Simulation summary

## elementary step CH₂CH* + * → CH₂* + CH* on Al-terminated Al₃Ta(110)
harmonic transition-state theory on rev-vdW-DF2 results
remark: this method missed its lab check on barriers
log10 of the forward rate constant in s⁻¹ at 200 °C: 0.7
log10 of the forward rate constant in s⁻¹ at 300 °C: 2.8
log10 of the forward rate constant in s⁻¹ at 400 °C: 4.3
log10 kb (s⁻¹ per site, unit coverages) at 300 °C: 3.1

## NTa₂ (P3̄1m, No. 162), oxygen at an interstitial site (Oᵢ), p(H₂O) = p(H₂) = 1 bar, assuming no compound formation
PBEsol on rescaled r2SCAN geometries results
remark: not checked against measurements
common logarithm of the equilibrium O-to-host atom ratio in solid solution at 100 °C: -11.5
common logarithm of the equilibrium O-to-host atom ratio in solid solution at 400 °C: -7.6
common logarithm of the equilibrium O-to-host atom ratio in solid solution at 800 °C: -5.6

## AlN(0001), with NH2 on three in four of the top Al atoms and NH3 on the rest, surface N atom (bonded to 3 H and Al; donating an H bond to F, donating 2 H bonds to N; level with the adsorbate-free surface's top heavy atom) beside reacted XeF2 (split into Xe (with no bond to the surface), F (with no bond to the surface) and F (on Al)), coverage 1.00 per nm²
HSE06 ΔSCF on r2SCAN+rVV10 geometries results
remark: its lab check passed, but had no case like this; the slab has an unscreened polarization field; the slab's own field lowers the top's lines by roughly 0.55 eV against the substrate's; other products may be lower
binding energy Eb of the nitrogen 1s level with respect to the vacuum level of the surface without adsorbates (calibrated to one measured line): 404.10 eV
N 1s binding energy shift relative to the substrate peak: 3.34 eV

## amorphous InGaZnO4 of low density (5.24 g/cm³), H atom (of a hydroxyl; nearest O at 0.998 and 1.67 Å; its O has Ga at 1.85 Å (which has 4 O), In at 2.15 Å (3 O)) at interstitial H (charge -1; as a hydroxyl; nearest metals Ga at 2.5 Å, Zn at 2.5 Å, In at 2.7 Å, Zn at 3.0 Å and In at 3.1 Å)
LAK on r2SCAN geometries results
remark: such values missed their lab check, which had only other elements; a learned potential made the glass; it may ionize in a larger cell; metals trap two of the electrons, and in HSE06 such forms are almost never as stable as charge +1; includes a lasting rearrangement of the glass
²H quadrupolar coupling constant (C_Q): 0.195 MHz
quadrupole asymmetry parameter η: 0.13

## an isolated pair of neutral Ti and Kr atoms, lowest electronic state found, head-on collision, by centre-of-mass energy
scalar-relativistic CCSD(T) results
remark: not checked against measurements
classical turning point at 1000 eV: 0.554 Å

## gaseous ZrCp2Me⁻, singlet, anion of: bis(cyclopentadienyl)(methyl)zirconium
ωB97M-V//ωB97X-D3(BJ) results
remark: a ground state's spin is unsure
relative electronic energy of the triplet (singlet = 0): 0.04 eV

## gas-phase dissociative electron attachment e⁻ + ZnCl2(PMe3) → ZnCl2⁻ + PMe3
r2SCAN-D4//ωB97X-D3(BJ) results
remark: not checked against measurements
0 K thermochemical threshold energy: -0.07 eV

## Ge (Fd3̄m, No. 227), (111)[112̄] shear at a constant hydrostatic pressure of 4 GPa, other stress components relaxed, stress and strain relative to the hydrostatic state
HSE06 on r2SCAN geometries results
remark: on a coarse k-mesh that may miss the band edges
band gap at the r2SCAN maximum stress: 0.00 eV

## SnO2 (P42/mnm) with Ta on 4.17% of the Sn sites (1.1×10²¹ cm⁻³), periodic array of neutral dopants, at the undoped r2SCAN lattice, no spin-orbit coupling
r²SCAN results
remark: the same calculation in HSE06 missed its lab check
electron optical effective mass: 0.422 m_e
bare plasma energy: 1.94 eV

## unpassivated a-HfO₂ slab without adsorbates, aniline adsorbed, lateral cell area: 1.19 nm²
HSE06-D3(BJ)//r2SCAN+rVV10 results
remark: not checked against measurements; one patch of a glass that a learned potential made
E_ads of the molecule (negative = bound): -2.30 eV

## overlayer of Al₂O₃ on (001)-oriented InAs terminated by indium atoms, In atom (bonded to 4 As at 2.63 to 2.64 Å; 6.7 Å into the InAs from the interface) in a stack
PBEsol ΔSCF on HSE06 geometries results
remark: atoms' shifts narrowly missed their lab check; one small model of the interface
In 3d binding energy shift relative to the average inside the InAs layer: 0.01 eV
initial-state (IS) term of the In 3d core-level shift (CLS) with the mean line inside the InAs set to zero: 0.01 eV
screening contribution to the In 3d binding energy shift relative to the average in the InAs interior: 0.00 eV

## [Zn(H₂NSO₃)(H₂O)₅]⁺(aq), octahedral, singlet, ligand bound by 1 amide N; ligand, in any protonation state: sulfamate
ωB97M-V/SMD//B3LYP-D4 with no outer waters results
Zn charge in Knizia's intrinsic atomic orbital scheme: 1.56 e
H₂NSO₃ ligand charge (IAO): -0.79 e
mean IAO fragment charge per aquo ligand: 0.05 e
most positive IAO partial charge among the hydrogen atoms: 0.435 e